Calculated properties

Al(C7H3NO4)(H2O)3⁺ (aq), octahedral, singlet, ligand bound by 2 carboxyl O and 1 ring N; ligand, in any protonation state: dipicolinate
functional: B3LYP-D4/C-PCM with no outer waters
Al–O(carboxyl) distance: 1.896 angstrom
aluminum–ring nitrogen bond length: 1.935 angstrom
shortest Al–OH2 bond length: 1.891 angstrom
d_max(Al–OH2): 1.937 angstrom

Al(C2H3O2)(OH)(H2O)4⁺ (aq), octahedral, singlet, ligand bound by 1 carboxyl O; ligand, in any protonation state: acetate
functional: B3LYP-D4/C-PCM with no outer waters
Al–O(carboxyl) distance: 1.872 angstrom
length of the Al–O(H) bond: 1.774 angstrom
shortest Al–OH2 bond length: 1.935 angstrom
d_max(Al–OH2): 1.984 angstrom